Relaxed structures from a DFT study of one impact of a neutral 15 eV Ar atom on chlorinated monoclinic HfO2(-111), with 2.3 terminal Cl and 6.9 bridging Cl per nm²; incident along the normal, aimed at a point 0.1 Å from the highest Hf atom, on a line that passes 0.10 Å from Hf at the top and 1.27 Å from O 1.5 Å below the top

They can include metastable forms, forms that only their symmetry keeps from distorting, and reference structures, such as a clean host or a free molecule. Many lattices were held, and may come from another functional. Learned potentials proposed many of the starting structures, and made any amorphous part.

A slab (48 Cl, 72 Hf and 120 O atoms), relaxed in PBEsol with the first 84 atoms held:
240
Lattice="6.9255 11.0328 0 -16.8154 11.0328 0 0 0 25.3" pbc="T T F"
Cl -1.092 5.788 2.001
Cl -6.699 9.465 2
Cl 5.171 9.465 2
Cl -12.304 13.142 2
Cl -0.433 13.142 2
Cl -6.037 16.821 2.001
Cl -0.351 2.509 2.469
Cl -5.957 6.187 2.468
Cl -11.561 9.863 2.469
Cl 0.31 9.863 2.469
Cl -5.296 13.542 2.469
Cl -10.902 17.22 2.468
Cl -3.926 3.608 2.684
Cl -9.531 7.286 2.684
Cl 2.34 7.286 2.684
Cl -15.136 10.963 2.684
Cl -3.265 10.963 2.684
Cl -8.871 14.641 2.684
Cl 2.283 4.305 2.99
Cl -3.322 7.982 2.99
Cl -8.927 11.66 2.99
Cl 2.943 11.66 2.99
Cl -2.662 15.338 2.99
Cl -8.267 19.015 2.99
Hf -2.276 2.335 4.177
Hf -7.881 6.012 4.177
O -0.821 7.824 4.192
Hf -13.487 9.69 4.177
Hf -1.616 9.69 4.177
O -6.426 11.501 4.192
O 5.445 11.501 4.192
Hf -7.221 13.368 4.177
O -12.03 15.179 4.191
O -0.16 15.179 4.191
Hf -12.826 17.045 4.177
O -5.766 18.857 4.192
Hf -1.853 6.087 4.281
Hf -7.458 9.765 4.281
Hf 4.412 9.765 4.281
Hf -13.063 13.442 4.281
Hf -1.193 13.442 4.281
Hf -6.798 17.12 4.281
O -1.466 4.158 4.473
O -7.071 7.835 4.473
O 4.799 7.835 4.473
O -12.676 11.513 4.472
O -0.806 11.513 4.472
O -6.411 15.19 4.473
Hf 0.519 3.752 4.666
Hf -5.086 7.429 4.666
Hf -10.691 11.107 4.667
Hf 1.179 11.107 4.667
Hf -4.426 14.784 4.666
Hf -10.031 18.462 4.666
O -3.825 5.729 4.76
O -9.43 9.406 4.759
O 2.44 9.406 4.759
O -15.035 13.083 4.759
O -3.165 13.083 4.759
O -8.77 16.761 4.76
Hf -5.153 4.098 4.874
Hf -10.759 7.775 4.874
Hf 1.112 7.775 4.874
Hf -16.364 11.453 4.874
Hf -4.493 11.453 4.874
Hf -10.098 15.131 4.874
O 0.29 5.77 5.121
O -5.314 9.447 5.121
O -10.92 13.125 5.122
O 0.951 13.125 5.122
O -4.655 16.803 5.121
O -10.259 20.48 5.121
O -0.585 2.196 5.509
O -6.19 5.873 5.509
O -11.795 9.551 5.509
O 0.076 9.551 5.509
O -5.53 13.229 5.509
O -11.135 16.906 5.509
O -3.488 2.891 5.671
O -9.093 6.569 5.671
O 2.777 6.569 5.671
O -14.698 10.246 5.671
O -2.827 10.246 5.671
O -8.433 13.924 5.671
O -1.85 6.603 6.395
O -7.452 10.276 6.395
O 4.418 10.276 6.395
O -13.058 13.956 6.394
O -1.188 13.956 6.394
O -6.795 17.636 6.395
O 1.023 3.87 6.753
O -4.579 7.545 6.753
O -10.184 11.223 6.753
O 1.686 11.223 6.753
O -3.922 14.903 6.753
O -9.524 18.578 6.753
O -5.378 3.965 6.992
O -10.982 7.643 6.991
O 0.888 7.643 6.991
O -16.59 11.32 6.991
O -4.719 11.32 6.991
O -10.323 14.997 6.992
Hf -0.171 5.707 7.286
Hf -5.774 9.384 7.286
Hf -11.381 13.063 7.286
Hf 0.489 13.063 7.286
Hf -5.116 16.74 7.286
Hf -10.719 20.417 7.286
O -1.418 4.084 7.445
O -7.021 7.76 7.444
O 4.849 7.76 7.444
O -12.628 11.441 7.445
O -0.758 11.441 7.445
O -6.363 15.117 7.445
Hf -0.27 2.319 7.625
Hf -5.874 5.996 7.625
Hf -11.479 9.674 7.625
Hf 0.391 9.674 7.625
Hf -5.215 13.352 7.625
Hf -10.819 17.029 7.625
Hf -3.347 3.468 7.671
Hf -8.951 7.147 7.67
Hf 2.919 7.147 7.67
Hf -14.557 10.824 7.67
Hf -2.687 10.824 7.67
Hf -8.292 14.501 7.671
O -2.196 1.686 7.832
O -7.801 5.364 7.832
O -13.406 9.042 7.832
O -1.535 9.042 7.832
O -7.141 12.718 7.832
O -12.746 16.396 7.832
Hf -2.779 7.414 7.993
Hf -8.383 11.091 7.993
Hf 3.487 11.091 7.993
Hf -13.991 14.77 7.992
Hf -2.12 14.77 7.992
Hf -7.724 18.447 7.993
O -3.849 5.493 8.297
O -9.455 9.172 8.295
O 2.415 9.172 8.295
O -15.06 12.849 8.295
O -3.189 12.849 8.295
O -8.794 16.526 8.297
O 1.629 5.588 8.522
O -3.972 9.261 8.523
O -9.58 12.94 8.525
O 2.291 12.94 8.525
O -3.316 16.621 8.522
O -8.917 20.294 8.523
O -1.109 6.503 8.895
O -6.713 10.181 8.894
O 5.157 10.181 8.894
O -12.323 13.862 8.894
O -0.453 13.862 8.894
O -6.054 17.535 8.895
O -0.125 2.91 9.643
O -5.73 6.591 9.644
O -11.33 10.269 9.643
O 0.54 10.269 9.643
O -5.07 13.943 9.643
O -10.675 17.624 9.644
O -3.013 3.593 9.759
O -8.615 7.27 9.757
O 3.256 7.27 9.757
O -14.218 10.947 9.757
O -2.347 10.947 9.757
O -7.958 14.626 9.759
O -3.228 7.351 10.167
O -8.832 11.027 10.166
O 3.038 11.027 10.166
O -14.446 14.709 10.165
O -2.576 14.709 10.165
O -8.173 18.384 10.167
Hf -4.063 5.351 10.418
Hf -9.664 9.028 10.418
Hf 2.206 9.028 10.418
Hf -15.272 12.706 10.415
Hf -3.402 12.706 10.415
Hf -9.008 16.384 10.418
O -5.399 3.734 10.528
O -11.004 7.414 10.527
O 0.866 7.414 10.527
O -16.605 11.088 10.521
O -4.735 11.088 10.521
O -10.344 14.767 10.528
Hf 2.133 5.704 10.581
Hf -3.468 9.38 10.583
Hf -9.076 13.056 10.584
Hf 2.795 13.056 10.584
Hf -2.812 16.737 10.581
Hf -8.413 20.413 10.583
O -2.145 1.62 10.821
O -7.753 5.298 10.823
O -13.351 8.976 10.822
O -1.481 8.976 10.822
O -7.089 12.653 10.821
O -12.698 16.331 10.823
Hf -1.113 7.037 11.008
Hf -6.715 10.715 11.006
Hf 5.155 10.715 11.006
Hf -12.324 14.394 11.007
Hf -0.453 14.394 11.007
Hf -6.058 18.07 11.008
Hf -1.352 3.445 11.148
Hf -12.558 10.8 11.148
Hf -0.687 10.8 11.148
Hf -6.297 14.477 11.148
O -2.168 5.302 11.184
Hf -6.954 7.121 11.151
O -7.765 8.978 11.177
O 4.106 8.978 11.177
O -13.374 12.658 11.177
O -1.504 12.657 11.177
O -7.113 16.335 11.184
Hf -11.899 18.153 11.151
Cl 0.366 5.148 12.254
Cl -5.235 8.831 12.257
Cl -10.842 12.505 12.258
Cl 1.028 12.505 12.258
Cl -4.579 16.181 12.254
Cl -10.18 19.863 12.257
Cl 0.333 2.19 12.601
Cl -5.267 5.874 12.605
Cl -10.869 9.549 12.602
Cl 1.001 9.549 12.602
Cl -4.612 13.223 12.601
Cl -10.212 16.906 12.605
Cl -3.3 3.227 12.8
Cl -8.905 6.907 12.8
Cl 2.965 6.907 12.8
Cl -14.508 10.587 12.799
Cl -2.638 10.587 12.799
Cl -8.245 14.26 12.8
Cl -1.771 7.369 13.303
Cl -7.387 11.044 13.299
Cl 4.483 11.044 13.299
Cl -12.983 14.719 13.303
Cl -1.113 14.719 13.303
Cl -6.716 18.402 13.303

A slab after an impact (48 Cl, 72 Hf and 120 O atoms), relaxed in PBEsol with the first 84 atoms held:
240
Lattice="6.9255 11.0328 0 -16.8154 11.0328 0 0 0 25.3" pbc="T T F"
Cl -1.092 5.788 2.001
Cl -6.699 9.465 2
Cl 5.171 9.465 2
Cl -12.304 13.142 2
Cl -0.433 13.142 2
Cl -6.037 16.821 2.001
Cl -0.351 2.509 2.469
Cl -5.957 6.187 2.468
Cl -11.561 9.863 2.469
Cl 0.31 9.863 2.469
Cl -5.296 13.542 2.469
Cl -10.902 17.22 2.468
Cl -3.926 3.608 2.684
Cl -9.531 7.286 2.684
Cl 2.34 7.286 2.684
Cl -15.136 10.963 2.684
Cl -3.265 10.963 2.684
Cl -8.871 14.641 2.684
Cl 2.283 4.305 2.99
Cl -3.322 7.982 2.99
Cl -8.927 11.66 2.99
Cl 2.943 11.66 2.99
Cl -2.662 15.338 2.99
Cl -8.267 19.015 2.99
Hf -2.276 2.335 4.177
Hf -7.881 6.012 4.177
O -0.821 7.824 4.192
Hf -13.487 9.69 4.177
Hf -1.616 9.69 4.177
O -6.426 11.501 4.192
O 5.445 11.501 4.192
Hf -7.221 13.368 4.177
O -12.03 15.179 4.191
O -0.16 15.179 4.191
Hf -12.826 17.045 4.177
O -5.766 18.857 4.192
Hf -1.853 6.087 4.281
Hf -7.458 9.765 4.281
Hf 4.412 9.765 4.281
Hf -13.063 13.442 4.281
Hf -1.193 13.442 4.281
Hf -6.798 17.12 4.281
O -1.466 4.158 4.473
O -7.071 7.835 4.473
O 4.799 7.835 4.473
O -12.676 11.513 4.472
O -0.806 11.513 4.472
O -6.411 15.19 4.473
Hf 0.519 3.752 4.666
Hf -5.086 7.429 4.666
Hf -10.691 11.107 4.667
Hf 1.179 11.107 4.667
Hf -4.426 14.784 4.666
Hf -10.031 18.462 4.666
O -3.825 5.729 4.76
O -9.43 9.406 4.759
O 2.44 9.406 4.759
O -15.035 13.083 4.759
O -3.165 13.083 4.759
O -8.77 16.761 4.76
Hf -5.153 4.098 4.874
Hf -10.759 7.775 4.874
Hf 1.112 7.775 4.874
Hf -16.364 11.453 4.874
Hf -4.493 11.453 4.874
Hf -10.098 15.131 4.874
O 0.29 5.77 5.121
O -5.314 9.447 5.121
O -10.92 13.125 5.122
O 0.951 13.125 5.122
O -4.655 16.803 5.121
O -10.259 20.48 5.121
O -0.585 2.196 5.509
O -6.19 5.873 5.509
O -11.795 9.551 5.509
O 0.076 9.551 5.509
O -5.53 13.229 5.509
O -11.135 16.906 5.509
O -3.488 2.891 5.671
O -9.093 6.569 5.671
O 2.777 6.569 5.671
O -14.698 10.246 5.671
O -2.827 10.246 5.671
O -8.433 13.924 5.671
O -1.85 6.601 6.393
O -7.451 10.276 6.396
O 4.42 10.274 6.397
O -13.058 13.955 6.396
O -1.187 13.959 6.395
O -6.794 17.633 6.396
O 1.025 3.869 6.754
O -4.579 7.546 6.754
O -10.183 11.226 6.755
O 1.688 11.224 6.752
O -3.921 14.904 6.754
O -9.522 18.579 6.754
O -5.378 3.963 6.993
O -10.982 7.643 6.993
O 0.889 7.644 6.992
O -16.589 11.32 6.993
O -4.718 11.322 6.992
O -10.321 14.998 6.993
Hf -0.17 5.708 7.283
Hf -5.771 9.384 7.286
Hf -11.379 13.063 7.287
Hf 0.491 13.061 7.286
Hf -5.112 16.74 7.285
Hf -10.716 20.415 7.287
O -1.416 4.084 7.448
O -7.019 7.76 7.445
O 4.851 7.76 7.444
O -12.627 11.441 7.446
O -0.757 11.44 7.448
O -6.361 15.117 7.447
Hf -0.266 2.319 7.625
Hf -5.872 5.996 7.627
Hf -11.477 9.676 7.626
Hf 0.393 9.676 7.626
Hf -5.212 13.353 7.627
Hf -10.816 17.03 7.626
Hf -3.345 3.468 7.671
Hf -8.949 7.148 7.671
Hf 2.921 7.147 7.67
Hf -14.555 10.824 7.671
Hf -2.685 10.826 7.672
Hf -8.29 14.501 7.672
O -2.191 1.684 7.834
O -7.799 5.364 7.829
O -13.404 9.043 7.835
O -1.534 9.045 7.83
O -7.138 12.719 7.835
O -12.742 16.397 7.835
Hf -2.776 7.417 7.994
Hf -8.379 11.09 7.995
Hf 3.491 11.089 7.994
Hf -13.987 14.771 7.994
Hf -2.116 14.77 7.994
Hf -7.719 18.446 7.996
O -3.846 5.494 8.298
O -9.455 9.173 8.297
O 2.417 9.171 8.296
O -15.056 12.849 8.297
O -3.187 12.85 8.298
O -8.791 16.527 8.298
O 1.633 5.588 8.523
O -3.969 9.262 8.523
O -9.576 12.939 8.527
O 2.292 12.934 8.524
O -3.313 16.62 8.525
O -8.914 20.294 8.527
O -1.102 6.512 8.89
O -6.711 10.18 8.895
O 5.161 10.179 8.897
O -12.319 13.862 8.896
O -0.453 13.858 8.896
O -6.05 17.535 8.897
O -0.124 2.903 9.645
O -5.732 6.584 9.645
O -11.331 10.266 9.646
O 0.542 10.268 9.644
O -5.072 13.938 9.646
O -10.673 17.624 9.646
O -3.014 3.588 9.755
O -8.612 7.271 9.759
O 3.264 7.273 9.757
O -14.214 10.949 9.758
O -2.346 10.95 9.759
O -7.954 14.629 9.761
O -3.229 7.351 10.164
O -8.831 11.028 10.171
O 3.044 11.028 10.17
O -14.444 14.709 10.171
O -2.575 14.708 10.17
O -8.168 18.385 10.172
Hf -4.062 5.35 10.418
Hf -9.662 9.029 10.419
Hf 2.211 9.031 10.417
Hf -15.267 12.707 10.418
Hf -3.4 12.707 10.42
Hf -9.005 16.386 10.419
O -5.399 3.732 10.529
O -11.002 7.413 10.535
O 0.874 7.415 10.521
O -16.601 11.09 10.533
O -4.731 11.085 10.532
O -10.34 14.767 10.536
Hf 2.138 5.706 10.581
Hf -3.465 9.378 10.584
Hf -9.073 13.058 10.584
Hf 2.796 13.058 10.581
Hf -2.811 16.737 10.582
Hf -8.41 20.415 10.583
O -2.143 1.62 10.825
O -7.753 5.299 10.821
O -13.35 8.976 10.826
O -1.478 8.976 10.817
O -7.089 12.652 10.823
O -12.694 16.333 10.822
Hf -1.105 7.04 11.001
Hf -6.711 10.715 11.011
Hf 5.16 10.716 11.011
Hf -12.319 14.395 11.011
Hf -0.451 14.395 11.012
Hf -6.056 18.071 11.013
Hf -1.345 3.443 11.149
O -2.155 5.301 11.158
Hf -6.954 7.121 11.154
O -7.767 8.979 11.191
O 4.105 8.981 11.194
Hf -12.556 10.8 11.153
Hf -0.685 10.8 11.151
O -13.372 12.659 11.188
O -1.503 12.659 11.187
Hf -6.296 14.478 11.154
O -7.114 16.337 11.194
Hf -11.897 18.155 11.154
Cl 0.375 5.15 12.254
Cl -5.229 8.815 12.254
Cl -10.833 12.496 12.256
Cl 1.038 12.491 12.254
Cl -4.571 16.173 12.254
Cl -10.171 19.852 12.254
Cl 0.341 2.193 12.606
Cl -5.27 5.86 12.606
Cl -10.867 9.539 12.605
Cl 0.995 9.529 12.602
Cl -4.61 13.213 12.606
Cl -10.212 16.893 12.608
Cl -3.29 3.238 12.803
Cl -8.897 6.896 12.809
Cl 2.977 6.893 12.807
Cl -14.501 10.576 12.808
Cl -2.631 10.572 12.805
Cl -8.232 14.246 12.813
Cl -1.765 7.361 13.297
Cl -7.324 11.04 13.317
Cl 4.545 11.048 13.319
Cl -12.936 14.725 13.314
Cl -1.062 14.723 13.318
Cl -6.676 18.402 13.317

A slab after an impact (48 Cl, 72 Hf and 120 O atoms), relaxed in RPBE with the first 84 atoms held:
240
Lattice="6.9255 11.0328 0 -16.8154 11.0328 0 0 0 25.3" pbc="T T F"
Cl -1.092 5.788 2.001
Cl -6.699 9.465 2
Cl 5.171 9.465 2
Cl -12.304 13.142 2
Cl -0.433 13.142 2
Cl -6.037 16.821 2.001
Cl -0.351 2.509 2.469
Cl -5.957 6.187 2.468
Cl -11.561 9.863 2.469
Cl 0.31 9.863 2.469
Cl -5.296 13.542 2.469
Cl -10.902 17.22 2.468
Cl -3.926 3.608 2.684
Cl -9.531 7.286 2.684
Cl 2.34 7.286 2.684
Cl -15.136 10.963 2.684
Cl -3.265 10.963 2.684
Cl -8.871 14.641 2.684
Cl 2.283 4.305 2.99
Cl -3.322 7.982 2.99
Cl -8.927 11.66 2.99
Cl 2.943 11.66 2.99
Cl -2.662 15.338 2.99
Cl -8.267 19.015 2.99
Hf -2.276 2.335 4.177
Hf -7.881 6.012 4.177
O -0.821 7.824 4.192
Hf -13.487 9.69 4.177
Hf -1.616 9.69 4.177
O -6.426 11.501 4.192
O 5.445 11.501 4.192
Hf -7.221 13.368 4.177
O -12.03 15.179 4.191
O -0.16 15.179 4.191
Hf -12.826 17.045 4.177
O -5.766 18.857 4.192
Hf -1.853 6.087 4.281
Hf -7.458 9.765 4.281
Hf 4.412 9.765 4.281
Hf -13.063 13.442 4.281
Hf -1.193 13.442 4.281
Hf -6.798 17.12 4.281
O -1.466 4.158 4.473
O -7.071 7.835 4.473
O 4.799 7.835 4.473
O -12.676 11.513 4.472
O -0.806 11.513 4.472
O -6.411 15.19 4.473
Hf 0.519 3.752 4.666
Hf -5.086 7.429 4.666
Hf -10.691 11.107 4.667
Hf 1.179 11.107 4.667
Hf -4.426 14.784 4.666
Hf -10.031 18.462 4.666
O -3.825 5.729 4.76
O -9.43 9.406 4.759
O 2.44 9.406 4.759
O -15.035 13.083 4.759
O -3.165 13.083 4.759
O -8.77 16.761 4.76
Hf -5.153 4.098 4.874
Hf -10.759 7.775 4.874
Hf 1.112 7.775 4.874
Hf -16.364 11.453 4.874
Hf -4.493 11.453 4.874
Hf -10.098 15.131 4.874
O 0.29 5.77 5.121
O -5.314 9.447 5.121
O -10.92 13.125 5.122
O 0.951 13.125 5.122
O -4.655 16.803 5.121
O -10.259 20.48 5.121
O -0.585 2.196 5.509
O -6.19 5.873 5.509
O -11.795 9.551 5.509
O 0.076 9.551 5.509
O -5.53 13.229 5.509
O -11.135 16.906 5.509
O -3.488 2.891 5.671
O -9.093 6.569 5.671
O 2.777 6.569 5.671
O -14.698 10.246 5.671
O -2.827 10.246 5.671
O -8.433 13.924 5.671
O -1.864 6.594 6.461
O -7.467 10.269 6.464
O 4.405 10.266 6.464
O -13.07 13.949 6.464
O -1.204 13.945 6.461
O -6.809 17.627 6.464
O 1.018 3.868 6.814
O -4.584 7.542 6.812
O -10.19 11.221 6.814
O 1.681 11.217 6.811
O -3.929 14.902 6.815
O -9.526 18.575 6.815
O -5.376 3.959 7.039
O -10.98 7.64 7.037
O 0.892 7.639 7.036
O -16.587 11.317 7.039
O -4.72 11.318 7.038
O -10.32 14.992 7.039
Hf -0.186 5.716 7.365
Hf -5.786 9.39 7.367
Hf -11.395 13.069 7.368
Hf 0.474 13.069 7.364
Hf -5.129 16.747 7.367
Hf -10.73 20.422 7.367
O -1.433 4.082 7.561
O -7.035 7.758 7.559
O 4.837 7.757 7.556
O -12.643 11.439 7.562
O -0.774 11.438 7.558
O -6.379 15.115 7.56
Hf -0.269 2.322 7.703
Hf -3.36 3.441 7.749
Hf -5.876 5.998 7.703
Hf -8.965 7.123 7.749
Hf 2.907 7.121 7.748
Hf -11.48 9.678 7.705
Hf 0.387 9.677 7.701
Hf -5.217 13.354 7.705
Hf -10.818 17.031 7.704
Hf -14.57 10.799 7.751
Hf -2.703 10.8 7.75
Hf -8.305 14.474 7.751
O -2.202 1.668 7.884
O -7.812 5.352 7.886
O -13.416 9.029 7.887
O -1.547 9.031 7.881
O -7.149 12.703 7.887
O -12.752 16.382 7.884
Hf -2.774 7.387 8.1
Hf -8.372 11.056 8.105
Hf 3.498 11.058 8.101
Hf -13.982 14.741 8.103
Hf -2.115 14.742 8.101
Hf -7.712 18.414 8.105
O -3.869 5.475 8.42
O -9.48 9.157 8.425
O 2.392 9.155 8.421
O -15.079 12.833 8.422
O -3.211 12.833 8.421
O -8.814 16.509 8.424
O -3.993 9.24 8.65
O 2.273 12.91 8.649
O 1.614 5.568 8.651
O -9.596 12.915 8.656
O -3.335 16.604 8.651
O -8.934 20.272 8.655
O -1.104 6.501 9.014
O -6.711 10.169 9.018
O 5.164 10.171 9.019
O -12.323 13.853 9.02
O -0.451 13.862 9.011
O -6.048 17.525 9.021
O -0.177 2.846 9.799
O -5.786 6.53 9.798
O -11.386 10.209 9.805
O 0.486 10.212 9.796
O -5.126 13.877 9.803
O -10.724 17.567 9.8
O -3.035 3.558 9.892
O -8.637 7.245 9.899
O 3.244 7.247 9.897
O -14.239 10.921 9.901
O -2.379 10.913 9.892
O -7.978 14.598 9.902
O -3.262 7.321 10.327
O -8.86 10.994 10.346
O 3.014 10.993 10.337
O -14.482 14.683 10.339
O -2.613 14.68 10.331
O -8.199 18.351 10.341
Hf -4.092 5.325 10.563
Hf -9.696 9.005 10.575
Hf 2.183 9.006 10.567
Hf -15.3 12.684 10.571
Hf -3.434 12.679 10.57
Hf -9.036 16.36 10.571
O -5.438 3.695 10.709
Hf 2.096 5.687 10.738
O -11.044 7.379 10.749
O 0.832 7.383 10.714
Hf -3.509 9.356 10.741
O -4.778 11.046 10.737
O -16.64 11.053 10.748
Hf -9.115 13.034 10.739
Hf 2.755 13.033 10.731
O -10.38 14.729 10.734
Hf -2.856 16.716 10.738
Hf -8.451 20.391 10.738
O -7.799 5.268 11.049
O -1.524 8.943 11.048
O -2.186 1.585 11.056
O -13.396 8.944 11.06
O -7.133 12.619 11.056
O -12.739 16.3 11.053
O -2.175 5.268 11.348
Hf -1.138 7.01 11.26
Hf -6.746 10.685 11.286
Hf 5.129 10.685 11.283
O -1.508 12.624 11.338
Hf -12.352 14.367 11.277
Hf -0.479 14.366 11.261
Hf -6.09 18.042 11.285
Hf -1.357 3.404 11.372
Hf -6.965 7.082 11.377
O -7.785 8.944 11.39
O 4.091 8.945 11.389
Hf -12.568 10.763 11.383
Hf -0.692 10.76 11.369
O -13.391 12.628 11.381
Hf -6.307 14.439 11.38
O -7.134 16.304 11.393
Hf -11.904 18.116 11.377
Cl 0.394 5.117 12.519
Cl -5.2 8.768 12.524
Cl -10.807 12.463 12.524
Cl 1.064 12.461 12.518
Cl -4.546 16.134 12.52
Cl -10.138 19.806 12.523
Cl 0.356 2.148 12.84
Cl -5.261 5.797 12.831
Cl -10.855 9.496 12.843
Cl 1.006 9.493 12.837
Cl -4.595 13.168 12.838
Cl -10.203 16.837 12.841
Cl -3.242 3.214 13.094
Cl -8.848 6.872 13.105
Cl 3.017 6.876 13.097
Cl -14.443 10.556 13.115
Cl -2.589 10.569 13.088
Cl -8.183 14.228 13.113
Cl -1.738 7.289 13.601
Cl -7.292 10.963 13.632
Cl 4.579 10.972 13.628
Cl -1.061 14.631 13.604
Cl -12.921 14.652 13.622
Cl -6.634 18.325 13.633
